Relaxed structures from a DFT study of an Al vacancy near the interface of pseudomorphic Al0.5Ga0.5N on GaN(0001)

They can include metastable forms and reference structures, such as a clean host or a free molecule. Learned potentials proposed many of the starting structures, and made any amorphous part.

A periodic cell (Al39Ga120N160, charge +1, net moment 4 μB), relaxed in r2SCAN:
319
Lattice="12.7344 0 0 0 11.0283 0 0 0 25.6158" pbc="T T T"
N 0.002 1.839 0.731
N 3.182 1.837 0.685
N 6.369 1.839 0.731
N 9.549 1.837 0.686
N 1.591 4.594 0.685
N 4.777 4.596 0.731
N 7.957 4.594 0.685
N 11.145 4.596 0.731
N 3.185 7.354 0.731
N 6.366 7.352 0.685
N 9.553 7.353 0.731
N 12.733 7.352 0.686
N 1.594 10.111 0.731
N 4.774 10.109 0.685
N 7.961 10.11 0.731
N 11.141 10.108 0.686
Ga 4.77 0.916 1.34
Ga 11.138 0.916 1.34
Ga 3.179 3.673 1.34
Ga 9.546 3.673 1.339
Ga 1.587 6.43 1.34
Ga 7.954 6.431 1.339
Ga 6.362 9.188 1.34
Ga 12.729 9.188 1.34
Ga 1.598 0.923 1.352
Ga 7.965 0.922 1.352
Ga 0.006 3.679 1.352
Ga 6.373 3.679 1.352
Ga 4.781 6.436 1.351
Ga 11.148 6.437 1.352
Ga 3.189 9.194 1.352
Ga 9.557 9.193 1.352
N 1.594 0.921 3.307
N 4.773 0.919 3.299
N 7.961 0.921 3.306
N 11.141 0.918 3.299
N 0.002 3.678 3.306
N 3.182 3.675 3.299
N 6.369 3.678 3.306
N 9.549 3.676 3.298
N 1.59 6.432 3.298
N 4.777 6.435 3.306
N 7.957 6.433 3.298
N 11.144 6.435 3.306
N 3.185 9.192 3.306
N 6.365 9.19 3.298
N 9.553 9.192 3.305
N 12.733 9.19 3.299
Ga 3.184 1.839 3.936
Ga 6.366 1.838 3.932
Ga 9.551 1.84 3.935
Ga 12.733 1.838 3.932
Ga 1.592 4.596 3.936
Ga 4.774 4.595 3.932
Ga 7.96 4.597 3.935
Ga 11.141 4.596 3.931
Ga 0 7.353 3.935
Ga 3.182 7.352 3.93
Ga 6.368 7.353 3.935
Ga 9.549 7.353 3.932
Ga 1.59 10.11 3.932
Ga 4.776 10.11 3.936
Ga 7.958 10.109 3.931
Ga 11.143 10.11 3.935
N 0 1.838 5.891
N 3.184 1.839 5.894
N 6.367 1.838 5.891
N 9.552 1.84 5.891
N 1.593 4.596 5.893
N 4.775 4.596 5.891
N 7.961 4.597 5.891
N 11.142 4.596 5.889
N 0 7.353 5.892
N 3.184 7.352 5.888
N 6.369 7.353 5.891
N 9.551 7.353 5.89
N 1.591 10.11 5.891
N 4.777 10.11 5.893
N 7.96 10.109 5.889
N 11.143 10.11 5.892
Ga 1.592 0.919 6.522
Ga 4.777 0.92 6.522
Ga 7.961 0.918 6.52
Ga 11.143 0.919 6.521
Ga 3.185 3.677 6.522
Ga 6.37 3.677 6.518
Ga 9.552 3.677 6.522
Ga 12.733 3.677 6.519
Ga 1.592 6.436 6.521
Ga 4.776 6.435 6.52
Ga 7.961 6.434 6.522
Ga 11.142 6.434 6.523
Ga -0.001 9.191 6.521
Ga 3.184 9.189 6.519
Ga 6.37 9.19 6.521
Ga 9.551 9.19 6.523
N 1.593 0.92 8.487
N 4.776 0.919 8.484
N 7.962 0.918 8.479
N 11.142 0.919 8.478
N 3.184 3.677 8.484
N 6.371 3.678 8.476
N 9.552 3.677 8.479
N 12.731 3.678 8.477
N 1.591 6.437 8.478
N 4.776 6.436 8.479
N 7.961 6.434 8.479
N 11.142 6.434 8.482
N 3.184 9.187 8.478
N 6.37 9.19 8.477
N 9.551 9.191 8.483
N 12.732 9.191 8.479
Ga 3.186 1.84 9.101
Ga 6.373 1.841 9.102
Ga 9.553 1.84 9.109
Ga 12.728 1.841 9.104
Ga 1.587 4.6 9.101
Ga 4.781 4.599 9.102
Ga 7.963 4.598 9.11
Ga 11.14 4.596 9.113
Ga -0.001 7.354 9.109
Ga 3.183 7.35 9.113
Ga 6.371 7.353 9.109
Ga 9.55 7.353 9.114
Ga 1.591 10.103 9.104
Ga 4.778 10.103 9.101
Ga 7.959 10.109 9.113
Ga 11.143 10.111 9.111
N 3.189 1.841 11.088
N 6.373 1.843 11.06
N 9.554 1.842 11.067
N 12.728 1.843 11.064
N 1.586 4.599 11.057
N 4.783 4.597 11.061
N 7.964 4.598 11.068
N 11.14 4.596 11.075
N 3.181 7.348 11.076
N 0 7.354 11.067
N 6.372 7.353 11.066
N 9.549 7.353 11.075
N 1.592 10.101 11.064
N 4.777 10.102 11.057
N 7.956 10.11 11.075
N 11.146 10.113 11.071
Ga 1.592 0.919 11.661
Ga 4.783 0.915 11.672
Ga 7.963 0.921 11.695
Ga 11.14 0.921 11.707
Ga -0.001 3.68 11.696
Ga 3.184 3.684 11.673
Ga 6.372 3.679 11.692
Ga 9.549 3.676 11.709
Ga 1.585 6.434 11.706
Ga 4.781 6.435 11.695
Ga 7.96 6.433 11.709
Ga 11.142 6.436 11.699
Ga 3.186 9.188 11.696
Ga 6.368 9.186 11.706
Ga 9.553 9.193 11.701
Ga 12.731 9.189 11.707
N 5.01 0.749 13.59
N 1.375 0.794 13.576
N 3.153 3.965 13.591
N 8.008 0.935 13.652
N 11.096 0.903 13.678
N 0.02 3.701 13.658
N 6.409 3.7 13.654
N 9.519 3.658 13.68
N 1.545 6.437 13.679
N 7.935 6.412 13.679
N 4.818 6.469 13.654
N 11.167 6.451 13.656
N 3.215 9.198 13.658
N 6.354 9.153 13.677
N 9.583 9.209 13.657
N 12.689 9.162 13.678
Al 9.551 1.845 14.267
Ga 6.416 1.867 14.294
Ga 12.688 1.871 14.301
Al 1.531 4.636 14.287
Ga 4.826 4.622 14.294
Al 7.97 4.6 14.265
Ga 11.128 4.603 14.279
Ga 3.183 7.34 14.277
Al 6.386 7.345 14.267
Ga 9.551 7.356 14.276
Al 12.715 7.354 14.267
Al 4.785 10.036 14.286
Ga 1.594 10.052 14.3
Ga 7.966 10.11 14.275
Al 11.138 10.112 14.264
N 9.515 1.821 16.161
N 0.016 1.858 16.243
N 6.404 1.859 16.239
N 1.546 4.58 16.168
N 4.812 4.618 16.239
N 7.925 4.575 16.16
N 11.169 4.612 16.237
N 6.337 7.331 16.161
N 12.695 7.331 16.161
N 3.212 7.367 16.236
N 9.579 7.369 16.235
N 1.615 10.113 16.243
N 4.741 10.077 16.167
N 7.987 10.128 16.234
N 11.107 10.091 16.16
N 3.147 1.817 16.416
Al 1.543 0.891 16.818
Ga 4.805 0.892 16.809
Al 7.97 0.919 16.809
Ga 11.119 0.91 16.816
Ga 3.175 3.715 16.809
Al 6.376 3.681 16.816
Ga 9.54 3.672 16.814
Al 12.73 3.68 16.819
Ga 1.577 6.439 16.817
Al 4.783 6.444 16.81
Ga 7.954 6.427 16.813
Al 11.141 6.434 16.808
Al 3.185 9.187 16.817
Ga 6.37 9.178 16.816
Al 9.553 9.191 16.804
Ga 12.711 9.177 16.816
N 1.613 0.932 18.707
N 7.994 0.939 18.698
N 0.031 3.697 18.704
N 6.402 3.696 18.702
N 4.81 6.455 18.699
N 11.175 6.453 18.698
N 3.217 9.208 18.703
N 9.584 9.21 18.696
N 4.75 0.895 18.772
N 11.106 0.9 18.769
N 3.15 3.667 18.772
N 9.517 3.657 18.769
N 1.556 6.416 18.77
N 7.926 6.413 18.768
N 6.336 9.169 18.768
N 12.698 9.169 18.769
Al 3.177 1.834 19.33
Ga 6.379 1.844 19.347
Al 9.543 1.836 19.344
Al 1.581 4.596 19.346
Ga 4.787 4.603 19.347
Al 7.955 4.593 19.344
Ga 11.145 4.601 19.346
Al 6.364 7.348 19.343
Al 12.725 7.348 19.344
Ga 3.19 7.353 19.347
Ga 9.556 7.357 19.343
Al 4.771 10.099 19.345
Ga 7.967 10.113 19.344
Al 11.134 10.105 19.343
Ga 12.731 1.846 19.35
Ga 1.596 10.103 19.35
N 3.147 1.817 21.222
N 9.514 1.817 21.232
N 1.555 4.575 21.232
N 7.923 4.574 21.232
N 6.331 7.331 21.231
N 12.697 7.331 21.232
N 4.739 10.088 21.232
N 11.105 10.088 21.231
N 0.029 1.856 21.303
N 6.397 1.856 21.302
N 4.806 4.613 21.302
N 11.172 4.613 21.302
N 3.214 7.369 21.302
N 9.581 7.37 21.3
N 1.621 10.126 21.303
N 7.989 10.127 21.301
Al 1.596 0.922 21.871
Ga 4.764 0.914 21.871
Al 7.963 0.921 21.875
Ga 11.131 0.913 21.875
Al 0.002 3.68 21.875
Ga 3.173 3.669 21.871
Al 6.372 3.679 21.874
Ga 9.54 3.671 21.874
Ga 1.581 6.428 21.875
Al 4.779 6.436 21.875
Ga 7.949 6.428 21.873
Al 11.145 6.436 21.874
Al 3.188 9.192 21.875
Ga 6.358 9.184 21.873
Al 9.554 9.192 21.874
Ga 12.722 9.184 21.875
N 1.628 0.94 23.764
N 4.74 0.899 23.827
N 7.994 0.94 23.766
N 11.108 0.899 23.829
N 0.035 3.697 23.766
N 3.149 3.656 23.827
N 6.402 3.697 23.766
N 9.516 3.656 23.829
N 1.557 6.413 23.829
N 7.924 6.413 23.829
N 4.811 6.454 23.767
N 11.178 6.454 23.766
N 3.219 9.211 23.766
N 6.332 9.171 23.829
N 9.586 9.211 23.766
N 12.699 9.171 23.829
Ga 0.005 1.841 24.396
Al 3.18 1.836 24.404
Ga 6.371 1.841 24.396
Al 9.547 1.837 24.404
Al 1.589 4.593 24.404
Ga 4.779 4.598 24.396
Al 7.955 4.594 24.404
Ga 11.147 4.598 24.396
Ga 3.188 7.355 24.397
Al 6.364 7.351 24.404
Ga 9.555 7.355 24.396
Al 12.731 7.351 24.404
Ga 1.596 10.113 24.396
Al 4.772 10.108 24.404
Ga 7.963 10.112 24.396
Al 11.139 10.108 24.404

A periodic cell (Al39Ga120N160, charge +3), relaxed in r2SCAN:
319
Lattice="12.7344 0 0 0 11.0283 0 0 0 25.6158" pbc="T T T"
N 0.005 1.846 0.737
N 3.182 1.844 0.692
N 6.369 1.846 0.735
N 9.552 1.844 0.691
N 1.591 4.601 0.69
N 4.776 4.603 0.735
N 7.958 4.601 0.69
N 11.147 4.603 0.736
N 0 7.36 0.691
N 3.186 7.362 0.735
N 6.366 7.358 0.689
N 9.554 7.36 0.737
N 1.595 10.12 0.738
N 4.773 10.117 0.69
N 7.962 10.117 0.736
N 11.144 10.117 0.691
Ga 4.771 0.923 1.347
Ga 11.139 0.923 1.347
Ga 3.179 3.68 1.348
Ga 9.546 3.68 1.345
Ga 1.587 6.437 1.345
Ga 7.954 6.437 1.345
Ga 6.362 9.193 1.344
Ga 12.73 9.194 1.347
Ga 1.598 0.93 1.362
Ga 7.966 0.929 1.356
Ga 0.007 3.686 1.36
Ga 6.373 3.686 1.357
Ga 4.781 6.443 1.357
Ga 11.149 6.443 1.357
Ga 3.189 9.2 1.36
Ga 9.557 9.2 1.356
N 1.593 0.921 3.32
N 4.772 0.919 3.308
N 7.96 0.921 3.31
N 11.142 0.92 3.309
N 0.002 3.677 3.317
N 3.181 3.675 3.309
N 6.368 3.679 3.31
N 9.548 3.677 3.304
N 1.59 6.432 3.305
N 4.776 6.434 3.311
N 7.956 6.433 3.304
N 11.144 6.435 3.313
N -0.001 9.19 3.309
N 3.184 9.191 3.317
N 6.365 9.189 3.303
N 9.552 9.192 3.311
Ga -0.001 1.838 3.937
Ga 3.185 1.839 3.939
Ga 6.368 1.84 3.93
Ga 9.55 1.84 3.933
Ga 1.593 4.596 3.935
Ga 4.776 4.595 3.931
Ga 7.958 4.596 3.935
Ga 11.139 4.596 3.931
Ga 3.183 7.349 3.932
Ga 0.001 7.351 3.935
Ga 6.367 7.352 3.935
Ga 9.548 7.352 3.93
Ga 1.591 10.109 3.936
Ga 4.778 10.109 3.932
Ga 7.957 10.109 3.928
Ga 11.141 10.11 3.933
N 0 1.833 5.913
N 3.182 1.833 5.912
N 6.367 1.836 5.893
N 9.548 1.834 5.896
N 1.591 4.591 5.902
N 4.773 4.589 5.896
N 7.955 4.59 5.898
N 11.139 4.59 5.898
N -0.001 7.343 5.9
N 3.183 7.34 5.9
N 6.364 7.343 5.898
N 9.546 7.347 5.894
N 1.59 10.104 5.911
N 4.777 10.101 5.895
N 7.956 10.104 5.891
N 11.139 10.103 5.898
Ga 1.592 0.913 6.519
Ga 4.784 0.909 6.507
Ga 7.956 0.911 6.513
Ga 11.133 0.912 6.508
Ga 3.184 3.677 6.513
Ga 6.363 3.671 6.521
Ga 9.544 3.671 6.515
Ga 12.731 3.68 6.512
Ga 1.591 6.426 6.52
Ga 4.776 6.422 6.522
Ga 7.956 6.427 6.517
Ga 11.135 6.428 6.514
Ga 3.19 9.177 6.506
Ga 6.369 9.18 6.514
Ga 9.543 9.183 6.513
Ga 12.726 9.18 6.507
N 1.592 0.907 8.538
N 4.787 0.901 8.473
N 7.955 0.905 8.479
N 11.13 0.907 8.483
N 3.181 3.671 8.489
N 6.356 3.667 8.493
N 9.542 3.667 8.483
N 12.73 3.68 8.495
N 1.589 6.416 8.496
N 4.774 6.41 8.498
N 7.954 6.422 8.483
N 11.133 6.425 8.485
N 3.189 9.166 8.48
N 6.367 9.173 8.478
N 9.544 9.181 8.483
N 12.722 9.171 8.483
Ga 1.591 10.054 9.046
Ga 3.229 1.84 9.06
Ga 6.372 1.827 9.107
Ga 9.534 1.831 9.096
Ga 12.698 1.847 9.052
Ga 1.597 4.583 9.114
Ga 4.77 4.578 9.126
Ga 7.95 4.587 9.103
Ga 11.122 4.592 9.098
Ga 3.186 7.328 9.103
Ga 6.366 7.339 9.106
Ga 9.538 7.344 9.101
Ga 12.726 7.33 9.095
Ga 4.786 10.093 9.097
Ga 7.951 10.097 9.103
Ga 11.13 10.096 9.092
N 4.778 10.084 11.049
N 3.212 1.81 11.076
N 6.366 1.827 11.06
N 9.549 1.83 11.064
N 12.719 1.836 11.092
N 4.735 4.548 11.127
N 1.603 4.567 11.11
N 7.946 4.583 11.072
N 11.128 4.586 11.072
N 3.179 7.327 11.079
N 6.357 7.326 11.073
N 9.537 7.343 11.071
N 12.732 7.335 11.07
N 1.589 10.068 11.083
N 7.948 10.094 11.072
N 11.14 10.1 11.068
Ga 1.601 0.901 11.272
Ga 7.948 0.905 11.688
Ga 11.116 0.901 11.674
Ga 3.161 3.603 11.735
Ga 6.364 3.649 11.697
Ga 9.531 3.666 11.691
Ga 12.717 3.691 11.674
Ga 1.589 6.423 11.692
Ga 4.774 6.403 11.693
Ga 7.949 6.417 11.702
Ga 11.124 6.429 11.676
Ga 3.215 9.165 11.663
Ga 6.362 9.166 11.703
Ga 9.535 9.18 11.688
Ga 12.71 9.167 11.67
Ga 4.808 0.877 11.761
N 4.89 0.8 13.633
N 8.015 0.924 13.644
N 0 3.737 13.646
N 11.154 6.467 13.641
N 3.242 9.179 13.634
N 9.588 9.213 13.649
N 11.113 0.903 13.66
N 6.393 3.675 13.664
N 9.511 3.654 13.672
N 1.555 6.425 13.677
N 4.797 6.396 13.662
N 7.929 6.397 13.677
N 6.348 9.117 13.676
N 12.696 9.175 13.659
N 3.081 3.551 13.86
Ga 6.347 1.799 14.232
Al 4.816 10.121 14.229
Al 9.505 1.846 14.252
Ga 4.832 4.569 14.329
Al 7.95 4.589 14.26
Al 1.499 4.665 14.309
Ga 11.069 4.651 14.276
Ga 3.215 7.301 14.28
Al 6.376 7.325 14.254
Al 12.699 7.331 14.254
Ga 9.526 7.366 14.269
Ga 1.617 9.761 14.339
Ga 7.948 10.104 14.252
Al 11.125 10.112 14.263
Ga 12.438 2.034 14.357
N 2.708 2.323 14.472
N 2.834 2.185 15.734
N 9.529 1.844 16.145
N 12.69 7.379 16.143
N 4.752 10.093 16.144
N 11.105 10.116 16.149
N 6.425 1.882 16.219
N 12.719 1.898 16.214
N 7.927 4.585 16.156
N 11.159 4.644 16.226
N 1.513 4.662 16.176
N 6.342 7.338 16.152
N 3.214 7.402 16.231
N 9.575 7.388 16.226
N 7.99 10.145 16.221
N 1.633 10.168 16.179
N 4.832 4.657 16.258
Al 1.526 0.947 16.719
Al 8.005 0.934 16.8
Ga 11.093 0.916 16.837
Al 6.39 3.701 16.826
Ga 9.536 3.695 16.821
Al 12.715 3.747 16.838
Ga 3.174 3.862 16.817
Ga 7.959 6.434 16.815
Ga 1.565 6.507 16.834
Al 4.796 6.482 16.824
Al 11.132 6.468 16.812
Al 3.216 9.214 16.82
Ga 6.404 9.161 16.81
Al 9.547 9.204 16.803
Ga 12.684 9.208 16.827
Ga 5.053 0.778 16.868
N 1.653 0.983 18.588
N 4.748 0.923 18.73
N 8.002 0.96 18.685
N 0.032 3.723 18.698
N 3.151 3.682 18.727
N 6.408 3.718 18.701
N 4.809 6.481 18.701
N 11.183 6.481 18.692
N 3.218 9.237 18.686
N 9.591 9.233 18.687
N 11.12 0.923 18.764
N 9.523 3.679 18.765
N 1.56 6.447 18.768
N 7.93 6.435 18.763
N 6.338 9.192 18.756
N 12.712 9.206 18.755
Ga 0.017 1.871 19.337
Al 3.181 1.866 19.317
Al 1.581 4.623 19.349
Ga 1.608 10.15 19.334
Ga 6.405 1.881 19.365
Al 9.551 1.861 19.355
Ga 4.797 4.628 19.355
Al 7.962 4.618 19.355
Ga 11.143 4.63 19.361
Ga 3.193 7.379 19.362
Al 6.37 7.368 19.354
Ga 9.56 7.38 19.353
Al 12.728 7.376 19.357
Al 4.773 10.107 19.356
Ga 7.975 10.133 19.353
Al 11.136 10.127 19.354
N 3.151 1.835 21.194
N 9.52 1.835 21.231
N 1.563 4.594 21.223
N 7.927 4.592 21.232
N 6.334 7.351 21.231
N 12.702 7.355 21.231
N 4.743 10.11 21.224
N 11.111 10.107 21.228
N 0.044 1.872 21.279
N 6.4 1.872 21.298
N 4.806 4.63 21.294
N 11.178 4.633 21.301
N 3.216 7.394 21.3
N 9.585 7.389 21.298
N 7.994 10.145 21.297
N 1.628 10.158 21.276
Al 1.604 0.944 21.878
Ga 4.766 0.933 21.881
Al 7.97 0.936 21.886
Ga 11.14 0.931 21.881
Al 0.01 3.697 21.878
Ga 3.176 3.687 21.88
Al 6.375 3.699 21.885
Ga 9.544 3.689 21.888
Ga 1.584 6.448 21.886
Ga 7.954 6.446 21.886
Al 4.783 6.456 21.884
Al 11.15 6.457 21.886
Al 3.189 9.216 21.88
Ga 6.363 9.202 21.886
Al 9.559 9.21 21.884
Ga 12.73 9.208 21.882
N 4.741 0.914 23.825
N 11.114 0.914 23.826
N 1.633 0.955 23.761
N 7.997 0.953 23.768
N 0.039 3.708 23.762
N 3.151 3.666 23.824
N 6.404 3.71 23.767
N 9.52 3.67 23.832
N 1.56 6.426 23.83
N 7.927 6.427 23.831
N 4.812 6.467 23.767
N 11.181 6.468 23.77
N 3.219 9.227 23.764
N 6.333 9.185 23.83
N 9.59 9.225 23.768
N 12.706 9.187 23.827
Al 3.182 1.849 24.415
Al 9.551 1.849 24.413
Ga 0.009 1.855 24.407
Ga 6.374 1.854 24.406
Al 1.59 4.604 24.412
Ga 4.782 4.611 24.406
Al 7.958 4.606 24.414
Ga 11.152 4.611 24.406
Al -0.001 7.364 24.413
Ga 3.191 7.369 24.406
Al 6.365 7.362 24.413
Ga 9.558 7.368 24.408
Ga 1.6 10.128 24.408
Al 4.773 10.121 24.413
Ga 7.967 10.125 24.407
Al 11.143 10.121 24.413

A periodic cell (Al39Ga120N160, charge +1, net moment 4 μB), relaxed in r2SCAN:
319
Lattice="12.7344 0 0 0 11.0283 0 0 0 25.6158" pbc="T T T"
N 0.003 1.84 0.731
N 3.182 1.838 0.685
N 6.369 1.84 0.729
N 9.55 1.838 0.685
N 1.591 4.595 0.684
N 4.777 4.597 0.729
N 7.957 4.595 0.683
N 11.145 4.597 0.73
N -0.001 7.352 0.685
N 3.186 7.355 0.73
N 6.366 7.353 0.683
N 9.553 7.354 0.73
N 1.594 10.112 0.731
N 4.774 10.11 0.684
N 7.961 10.112 0.73
N 11.142 10.11 0.686
Ga 4.77 0.917 1.341
Ga 11.138 0.917 1.341
Ga 3.179 3.674 1.341
Ga 9.546 3.675 1.34
Ga 1.587 6.431 1.341
Ga 7.954 6.432 1.339
Ga 6.362 9.188 1.34
Ga 12.73 9.188 1.342
Ga 1.598 0.923 1.354
Ga 7.964 0.924 1.353
Ga 0.006 3.681 1.354
Ga 6.373 3.681 1.352
Ga 4.781 6.438 1.352
Ga 11.149 6.438 1.353
Ga 3.19 9.195 1.353
Ga 9.556 9.194 1.353
N 1.595 0.922 3.308
N 4.775 0.92 3.3
N 7.962 0.923 3.306
N 11.143 0.92 3.3
N 0.004 3.679 3.308
N 3.183 3.677 3.299
N 6.37 3.679 3.306
N 9.551 3.677 3.298
N 1.591 6.434 3.299
N 4.779 6.436 3.305
N 7.959 6.435 3.297
N 11.146 6.437 3.306
N 0 9.191 3.301
N 3.187 9.194 3.308
N 6.366 9.192 3.299
N 9.554 9.193 3.306
Ga 0.001 1.84 3.933
Ga 3.187 1.841 3.936
Ga 6.368 1.84 3.932
Ga 9.553 1.841 3.934
Ga 1.595 4.598 3.936
Ga 4.776 4.597 3.931
Ga 7.962 4.598 3.933
Ga 11.143 4.597 3.931
Ga 0.003 7.354 3.936
Ga 3.185 7.353 3.931
Ga 6.37 7.354 3.934
Ga 9.552 7.354 3.931
Ga 1.593 10.111 3.933
Ga 4.778 10.112 3.936
Ga 7.96 10.111 3.93
Ga 11.145 10.112 3.935
N 0.004 1.84 5.896
N 3.187 1.841 5.896
N 6.369 1.84 5.891
N 9.555 1.842 5.892
N 1.596 4.598 5.894
N 4.777 4.598 5.89
N 7.964 4.599 5.889
N 11.145 4.598 5.891
N 0.003 7.355 5.894
N 3.186 7.354 5.889
N 6.37 7.355 5.891
N 9.554 7.355 5.891
N 1.594 10.113 5.896
N 4.778 10.113 5.896
N 7.962 10.112 5.889
N 11.145 10.112 5.894
Ga 1.596 0.923 6.521
Ga 4.779 0.923 6.523
Ga 7.962 0.921 6.518
Ga 11.144 0.922 6.519
Ga 0.002 3.681 6.519
Ga 3.188 3.68 6.523
Ga 6.371 3.681 6.517
Ga 9.554 3.68 6.52
Ga 1.596 6.437 6.522
Ga 4.778 6.436 6.52
Ga 7.962 6.436 6.52
Ga 11.144 6.436 6.521
Ga 0.001 9.192 6.52
Ga 3.187 9.19 6.519
Ga 6.372 9.192 6.519
Ga 9.552 9.192 6.521
N 1.597 0.923 8.496
N 4.778 0.925 8.487
N 7.965 0.921 8.478
N 11.145 0.921 8.482
N 0.003 3.68 8.482
N 3.189 3.678 8.484
N 6.374 3.683 8.473
N 9.556 3.681 8.479
N 1.596 6.437 8.479
N 4.778 6.438 8.479
N 7.964 6.438 8.478
N 11.146 6.437 8.483
N 0.002 9.193 8.484
N 3.186 9.19 8.483
N 6.373 9.193 8.477
N 9.553 9.194 8.483
Ga 3.193 1.85 9.112
Ga 6.377 1.848 9.1
Ga 9.553 1.845 9.106
Ga 12.731 1.846 9.091
Ga 1.599 4.601 9.111
Ga 4.783 4.6 9.112
Ga 7.965 4.601 9.107
Ga 11.144 4.599 9.111
Ga 3.188 7.349 9.115
Ga 0.005 7.352 9.109
Ga 6.372 7.355 9.108
Ga 9.552 7.355 9.111
Ga 1.594 10.104 9.092
Ga 4.783 10.109 9.1
Ga 7.961 10.113 9.11
Ga 11.143 10.112 9.108
N 3.183 1.843 11.109
N 9.56 1.846 11.066
N 12.729 1.843 11.081
N 6.378 1.851 11.055
N 1.595 4.6 11.057
N 4.787 4.599 11.059
N 7.973 4.603 11.066
N 11.147 4.597 11.076
N 0.006 7.357 11.069
N 3.185 7.353 11.08
N 6.377 7.358 11.064
N 9.554 7.357 11.073
N 1.591 10.103 11.083
N 4.781 10.107 11.056
N 7.96 10.115 11.074
N 11.147 10.115 11.071
Ga 1.587 0.919 11.603
Ga 4.788 0.925 11.677
Ga 7.963 0.928 11.691
Ga 11.134 0.918 11.701
Ga 0.015 3.694 11.689
Ga 6.374 3.689 11.691
Ga 9.554 3.683 11.706
Ga 1.594 6.429 11.715
Ga 4.786 6.432 11.702
Ga 7.962 6.437 11.705
Ga 11.146 6.438 11.693
Ga 3.199 9.19 11.688
Ga 6.371 9.19 11.704
Ga 9.551 9.194 11.697
Ga 12.724 9.185 11.703
Ga 3.194 3.7 11.768
N 5.052 0.753 13.576
N 8.028 0.945 13.649
N 6.422 3.718 13.65
N 3.175 3.886 13.631
N 11.118 0.904 13.676
N 0.052 3.687 13.652
N 9.534 3.666 13.679
N 7.944 6.422 13.677
N 1.539 6.452 13.684
N 4.835 6.501 13.654
N 11.176 6.453 13.652
N 3.208 9.236 13.653
N 6.361 9.166 13.677
N 9.589 9.214 13.655
N 12.693 9.182 13.678
Ga 6.427 1.889 14.273
Al 9.556 1.857 14.262
Ga 12.669 1.887 14.298
Al 1.625 4.609 14.251
Ga 4.777 4.609 14.252
Al 7.973 4.611 14.258
Ga 11.145 4.606 14.273
Ga 3.189 7.33 14.264
Al 12.724 7.349 14.265
Al 6.391 7.356 14.261
Ga 9.555 7.359 14.272
Ga 1.587 10.025 14.306
Al 4.794 10.06 14.277
Ga 7.968 10.121 14.268
Al 11.135 10.114 14.267
N 2.663 1.502 15.012
N 0.011 1.848 16.231
N 3.128 1.795 16.207
N 9.518 1.826 16.156
N 6.407 1.867 16.229
N 1.552 4.58 16.157
N 4.823 4.626 16.229
N 7.933 4.58 16.156
N 11.176 4.611 16.231
N 6.345 7.338 16.159
N 12.692 7.33 16.159
N 3.213 7.371 16.227
N 9.582 7.371 16.233
N 1.599 10.102 16.237
N 4.738 10.082 16.161
N 7.988 10.134 16.231
N 11.102 10.091 16.16
Al 1.504 0.862 16.835
Ga 4.854 0.871 16.817
Al 7.974 0.924 16.803
Ga 11.105 0.905 16.82
Al 0.005 3.69 16.808
Al 6.379 3.693 16.803
Ga 9.544 3.678 16.81
Ga 3.186 3.765 16.791
Ga 1.578 6.438 16.806
Al 4.79 6.447 16.797
Ga 7.957 6.429 16.809
Al 11.14 6.432 16.805
Al 3.189 9.18 16.813
Ga 6.375 9.177 16.812
Al 9.547 9.19 16.803
Ga 12.692 9.162 16.823
N 1.609 0.928 18.699
N 4.738 0.902 18.749
N 7.99 0.941 18.692
N 0.032 3.69 18.693
N 3.151 3.65 18.738
N 6.403 3.698 18.693
N 4.808 6.455 18.69
N 11.175 6.45 18.695
N 3.211 9.21 18.696
N 9.581 9.211 18.694
N 11.104 0.899 18.767
N 9.518 3.657 18.764
N 1.557 6.413 18.761
N 7.926 6.416 18.764
N 6.331 9.174 18.764
N 12.694 9.167 18.77
Al 3.17 1.833 19.331
Ga 6.377 1.85 19.344
Al 9.54 1.838 19.343
Al 1.584 4.59 19.334
Ga 4.786 4.601 19.336
Al 7.955 4.595 19.34
Ga 11.146 4.599 19.344
Al 6.362 7.349 19.339
Al 12.725 7.342 19.343
Ga 3.19 7.351 19.342
Ga 9.556 7.356 19.343
Al 4.766 10.102 19.341
Ga 7.965 10.115 19.343
Al 11.129 10.103 19.346
Ga 12.728 1.845 19.354
Ga 1.592 10.1 19.355
N 3.144 1.816 21.216
N 9.512 1.817 21.229
N 1.556 4.572 21.221
N 7.922 4.574 21.227
N 6.329 7.332 21.226
N 12.697 7.33 21.229
N 4.736 10.09 21.225
N 11.104 10.088 21.231
N 0.028 1.855 21.301
N 6.394 1.856 21.295
N 4.803 4.612 21.291
N 11.173 4.612 21.298
N 3.213 7.37 21.296
N 9.581 7.371 21.298
N 1.62 10.125 21.302
N 7.988 10.128 21.297
Al 1.594 0.921 21.874
Ga 4.763 0.914 21.872
Al 7.961 0.921 21.874
Ga 11.129 0.913 21.877
Al 0.004 3.68 21.874
Ga 3.173 3.67 21.87
Al 6.37 3.68 21.871
Ga 9.54 3.671 21.874
Ga 1.582 6.426 21.872
Al 4.779 6.435 21.871
Ga 7.948 6.428 21.872
Al 11.145 6.435 21.874
Al 3.187 9.191 21.875
Ga 6.356 9.185 21.872
Al 9.552 9.192 21.875
Ga 12.721 9.182 21.877
N 1.628 0.941 23.763
N 4.739 0.9 23.824
N 7.993 0.941 23.764
N 11.107 0.9 23.829
N 0.036 3.698 23.763
N 3.148 3.656 23.823
N 6.402 3.697 23.761
N 9.516 3.657 23.827
N 1.557 6.413 23.825
N 7.924 6.414 23.826
N 4.81 6.454 23.761
N 11.178 6.454 23.764
N 3.219 9.211 23.764
N 6.331 9.171 23.825
N 9.585 9.212 23.765
N 12.699 9.17 23.829
Ga 0.005 1.842 24.398
Al 3.18 1.837 24.406
Ga 6.371 1.842 24.397
Al 9.546 1.837 24.406
Al 1.589 4.593 24.405
Ga 4.78 4.598 24.396
Al 7.955 4.594 24.404
Ga 11.147 4.599 24.398
Al 12.731 7.35 24.406
Ga 3.188 7.355 24.397
Al 6.363 7.351 24.404
Ga 9.555 7.356 24.397
Ga 1.597 10.113 24.398
Al 4.772 10.108 24.405
Ga 7.963 10.113 24.398
Al 11.138 10.108 24.407
